Calculated properties

the gas-phase ion-pair formation e⁻ + MoOCl(OiPr) → MoO(OiPr)⁺ + Cl⁻ + e⁻ by B2GP-PLYP-D3(BJ)//ωB97X-D3(BJ) (remark: not checked against measurements) → thermochemical reaction threshold ΔE(0 K) 8.26 eV
diamond cubic Si [Fd-3m], Sn on Si's site next to interstitial Si, charge +1, spin 1/2, about Cs symmetry, nucleus: Si with 6 Si at 2.43 to 2.77 Å and 1 Sn at 2.68 Å, part of the defect and with the most spin by hybrid DFT (HSE06) (remark: this charge is never the stable one; the isotropic part lacks core polarization) → isotropic HFCC of ²⁹Si -74.3 MHz, ²⁹Si anisotropic hyperfine parameter b (with A∥ = a + 2b) -29.1 MHz
clean Ge(001)-2×1 whose outermost atomic layer is Si, reaction BH3(g) → BH2* + H* (dissociative adsorption) at the two atoms of one dimer (bare Si and bare Si), 2.56 nm² cell by HSE06-D3(BJ)//r2SCAN+rVV10 (remark: not checked against measurements) → reaction energy ΔE, separated reactants → product -2.09 eV
180° DW on (21$\bar{3}$0) in wurtzite-type MgSe, an IDB* with a kink every 2½ cells, whose step moves those kinks by DFT (r2SCAN) (remark: not checked against measurements) → σ$_{DW}$ 86 mJ/m², domain-wall migration barrier per unit area 63.0 mJ/m², ΔP across the domain wall 100.4 μC/cm2
delta-dinickel silicide, r2SCAN structure, axes b < a < c by DFT (r2SCAN) → mean Fermi velocity v$_F$ 4.56 ×10⁵ m/s
In-substituted AlN in the zinc blende structure, with an In cation site fraction of 16.7%, stress-free, one quasi-random Al40In8N48 cell by DFT (LDA) (remark: the same calculation in HSE06 missed its lab check) → theoretical VBM–CBM gap (counting any defect levels) 2.8 eV
amorphous 4:1:1 indium-gallium-zinc oxide, O atom (bonded to 2 In and 1 Zn; 3.89 Å from the defect) at interstitial H (charge -1; as a hydroxyl; nearest metals In at 2.4 Å, Zn at 2.6 Å, In at 2.8 Å, In at 2.8 Å and In at 3.1 Å) by DFT (r2SCAN) (remark: such values missed their lab check; a learned potential made the glass; metals trap two of the electrons, and in HSE06 such forms are almost never as stable as charge +1; includes a lasting rearrangement of the glass) → NQCC C_Q for ¹⁷O 4.42 MHz, electric-field-gradient (EFG) asymmetry η 0.24
CCHCHCHC(C)O adsorbed on Ir(211) by optB88-vdW//rev-vdW-DF2 (remark: the same calculation in rev-vdW-DF2 missed its lab check) → ΔE$_f$ (vs. CH$_4$(g), H$_2$O(g), H$_2$(g)) 6.10 eV
the reaction O3* → O2* + O* on Rh(111) precovered with 6.0 Cl per nm², 1.01 nm² cell by harmonic transition-state theory on r2SCAN+rVV10//rev-vdW-DF2 (remark: the same calculation in rev-vdW-DF2 missed its lab check on clean surfaces' barriers; an adsorbed state may be short-lived; it may split as it lands; the saddle has no imaginary mode on a rigid slab; the saddle is mainly another motion than the bond's breaking; the slab's lower magnetic state isn't used) → log10 k$_{fwd}$ (s⁻¹) at 200 °C 11.3, log10 k$_{fwd}$ (s⁻¹) at 300 °C 11.5, log10 k$_{fwd}$ (s⁻¹) at 400 °C 11.7
amorphous In-Zn oxide (In:Zn = 1:5), Zn atom (with a share of the trapped electrons; neighbours O at 1.95, 1.99 and 2.02 Å; nearest metal Zn at 2.44 Å; 3.89 Å from the defect) at an O vacancy holding one H (charge -1; as H on metal; the missing O was bonded to 4 Zn; nearest metals Zn at 1.8 Å, Zn at 1.9 Å, Zn at 2.1 Å, Zn at 2.7 Å and Zn at 3.1 Å) by DFT (r2SCAN) (remark: such values missed their lab check; a learned potential made the glass; it may ionize in a larger cell; metals trap two of the electrons, and in HSE06 such forms are almost never as stable as charge +1) → electric quadrupole interaction constant C_Q(⁶⁷Zn) 24.8 MHz, electric-field-gradient (EFG) asymmetry η 0.29
Ti (titanium) [P6$_3$/mmc], randomly distributed P_Ti substitutional defects, 3.1 per 100 lattice sites, atoms at rest, averaged over directions by PBEsol + Kubo-Greenwood (remark: not checked against measurements) → residual resistivity ρ$_0$ 74.8 μΩ-cm, ratio of residual resistivity ρ$_0$ to defect content 24 μΩ cm per % of sites
InCd$_3$ [Pm$\bar{3}$m] by LAK (remark: not checked against measurements; the lattice has imaginary phonons at 295 K in one or more functionals) → total Fermi surface area, summed over both spins 36.2 Å⁻², mean Fermi velocity v$_F$ 16.1 ×10⁵ m/s, density of states at the Fermi level 0.324 states/(eV atom)
single N_Al defect 5.8 Å beneath the Al-terminated RuAl(100) surface, N relaxes off the site by rev-vdW-DF2 → N height above the topmost atoms of the clean surface -5.79 Å, off-site displacement of N 1.32 Å, r(N–nearest Al) 1.98 Å, r(N–nearest Ru) 2.01 Å, partial charge on N from Bader analysis -1.15 e, maximum displacement of the host atoms 0.30 Å
substitutional F on the O site at the 180° (11$\bar{2}$0) domain wall of LiNbO$_3$ (R3c), the Y wall, charge +1, defect at (0.875, 0.25, 0.625) of the non-polar parent's rhombohedral cell, one defect per 82 Å² of wall by PBEsol on r2SCAN+rVV10 geometries (remark: not checked against measurements) → domain-wall motion barrier without the defect, for the same wall area 0.172 eV
ZnO (zinc oxide), vanadium on the Zn site, charge +3, no free-carrier scattering, 1e20 defects/cm³, averaged over directions by HSE06 (partly with r2SCAN force constants) + T-matrix and Boltzmann transport (remark: the same calculation in r2SCAN missed its lab check on dopants that give free carriers; the defect's scattering is probably a little low) → lattice thermal conductivity κ$_L$ at 300 K including only the force-constant perturbation of the defect 27.6 W/m-K
interstitial O in a stack of amorphous SiO2 between Pt(111) electrodes, 2.0 Å from the electrode's outer plane at interface 1, 9.9×10¹³ per cm² by hybrid DFT (HSE06) (remark: one site in one model; run without spin; only its sign was checked against measurements) → change in electron barrier height, ΔΦ$_B$,n (positive = higher EWF) 0.35 eV